Calculated properties

r2SCAN+rVV10 with HSE06 band edges predicts that P21/c La2SiO5(100) on P-1 Bi4O7(010) has a VBO (La2SiO5 − Bi4O7) of -0.40 eV and a CBO (La2SiO5 − Bi4O7) of 3.75 eV.